Task: estimate the PBEsol result for lead hafnium tin oxide (Pb2HfSnO6) [Pmm2].
Answer: V/N 14 A^3/atom